* monoclinic Mg₃HfTi₅O₃N₆ (space group C2/m): r²SCAN G 165 GPa, Young's modulus E 402 GPa
* tetragonal VNiSi (space group P4/nmm): r²SCAN formation energy from the elements -0.6 eV atom⁻¹
* cubic Tl₂Ce₂O₇ (space group Fd-3m): r²SCAN crystallographic density Dx 8.47 g/cm^3, energy relative to the most stable decomposition products 159 meV per atom, cohesive energy 5.13 eV atom⁻¹
* monoclinic Ta₃O₆N (space group Cc): HSE calculated smallest valence-to-conduction band separation at the same k-point 3.11 eV